Simulation summary

Within LAK on r2SCAN geometries, a Zn atom (bonded to 5 O; 2.72 Å from the defect) at interstitial H (charge -1; as a hydroxyl; nearest metals Zn at 2.5 Å, In at 2.5 Å, In at 2.7 Å, Zn at 2.7 Å and Zn at 2.8 Å) in amorphous InGaZnO4 cooled from the melt at 270 K/ps (remark: such values missed their lab check; a learned potential made the glass; the structure isn't a minimum in HSE06; it may ionize in a larger cell; metals trap two of the electrons, and in HSE06 such forms are almost never as stable as charge +1; includes a lasting rearrangement of the glass) is found to have an electric quadrupole interaction constant C_Q(⁶⁷Zn) of -11.0 MHz. N-site Pt substitutional in a freestanding hexagonal BN sheet was studied in dielectric-dependent range-separated hybrid r2SCAN (remark: such values missed their lab check), where its transition level ε(+1/0) measured from the VBM equals 3.22 eV, its position of the +1/0 defect transition level relative to E_vac equals -4.63 eV, its acceptor ionization energy (0/-1) equals 6.41 eV and its position of the 0/-1 defect transition level relative to E_vac equals -1.44 eV. Within PBEsol on HSE06 geometries, N at a substitutional site (N_C) in C (space group Fd-3m) (charge 0, spin 1/2, about C3v symmetry, nucleus: C with 3 C at 1.48 Å, with the most spin) is found to have a ¹³C Fermi contact term a of 145 MHz, a dipolar ¹³C hyperfine coupling constant T (A∥ = a_iso + 2T) of 59.3 MHz and an integrated spin magnetization in the atom's Voronoi volume of 0.498 electrons. Within r²SCAN, cleavage on the (110) plane of InP (space group F-43m) (cut between atomic planes 2.09 Å apart, with In and P outermost on both sides) is found to have a broken-bond density of 8.1 per nm² and a longitudinal modulus along the plane normal of 121 GPa. Sn-for-Al substitution at the (10-10) 180° domain wall of wurtzite-structure AlN (zigzag-type IDB*, defect charge state +1, defect coverage of one per 93 Å² of wall, planar wall displacement) was studied in r2SCAN on r2SCAN+rVV10 geometries (remark: not checked against measurements; uncorrected for its images' field, which can attract the wall), where its ΔE‡ of the domain-wall step through the defect, easier direction equals 3.005 eV, its ΔE‡ of the domain-wall step through the defect, harder direction equals 3.086 eV, its overall migration barrier of the domain wall past the defect in the easier direction equals 3.219 eV and its overall migration barrier of the domain wall past the defect in the harder direction equals 3.234 eV. CH3CH(CH3)NCHCNCH(CH3)CH3* → CH3CH(CH3)NCHCNC(CH3)CH3* + H* on the Si-terminated NiSi2(111) surface was studied in RPBE//rev-vdW-DF2 (remark: not checked against measurements), where its surface reaction energy ΔE, each adsorbate in its own cell equals 0.43 eV. Within transition-state theory on r2SCAN+rVV10, the etch step *IrBr + *Br → IrBr2(g) (the Ir is an adatom, and takes Br from the terrace) on Ir(111) with a terrace Br coverage of 1.0 nm⁻² (1.02 nm² slab cell) (remark: not checked against measurements; the products lie above the transition state; the saddle may be that of another motion) is found to have a log10 of the rate constant for crossing the barrier (in s⁻¹) at 25 °C of 7.1, a log10 of the rate constant for crossing the barrier (in s⁻¹) at 250 °C of 9.4 and a log10 of the rate constant for crossing the barrier (in s⁻¹) at 600 °C of 10.6. Within PBE0-D3(BJ), gaseous ZnEt2(NH3) is found to have a dipole moment of 3.33 D, an ε_HOMO of -5.93 eV, a calculated frontier orbital energy gap of 5.26 eV, a ZPVE of 435.3 kJ/mol, a S° at T = 298 K of 434 J/(mol K) and a strongest infrared absorption peak, harmonic wavenumber of 1111 cm⁻¹. HfPtAl (space group P-62c) (r2SCAN lattice parameters and atomic positions) was studied in GGA-PBEsol, where its ρ₀λ product along a (constant mean free path approximation) equals 53.9 ×10⁻¹⁶ Ω m², its ρλ along the c axis at constant λ equals 14.2 ×10⁻¹⁶ Ω m² and its ratio λ/⟨σ⟩ of mean free path to direction-averaged conductivity (constant λ) equals 27.9 ×10⁻¹⁶ Ω m². the reaction Ru(MeCp)2(g) + 17/2 CH3OH(g) → Ru(s) + 17/2 CO(g) + 12 CH4(g) was studied in r2SCAN+rVV10//rev-vdW-DF2 (remark: this method missed its lab check, putting depositions too far uphill), where its E_elec(products) − E_elec(reactants) equals 0.79 eV, its Δ_rG at 200 °C, p_i = 1 bar for every gas equals -7.75 eV, its Δ_rG at 300 °C, p_i = 1 bar for every gas equals -9.27 eV and its Δ_rG at 400 °C, p_i = 1 bar for every gas equals -10.78 eV. Within r2SCAN+rVV10, the ligand transfer O* + NbF5 → O-NbF4* + F*, which hands F to a top Al atom (originally bonded to 3 O) on bare (0001) surface of α-Al2O3 (1.37 nm² slab cell) is found to have a d(F–Al) of the new bond in the product of 1.65 angstrom and a d(Nb–O) of the new bond in the product of 1.88 angstrom. Within r2SCAN + Boltzmann transport with a constant mean free path, ZrCu2P2 (space group P-3m1) (r2SCAN lattice parameters and atomic positions) (remark: not checked against measurements) is found to have a three-axis-averaged transverse orbital Δρ/ρ(0) at Bℓ = 100 T nm (ℓ the mean free path) of 2.6 %, a three-axis-averaged transverse orbital Δρ/ρ(0) at Bℓ = 1000 T nm (ℓ the mean free path) of 88 %, a three-axis-averaged longitudinal orbital magnetoresistance at Bλ = 100 T·nm of 1.2 % and a three-axis-averaged longitudinal orbital magnetoresistance at Bλ = 1000 T·nm of 31 %.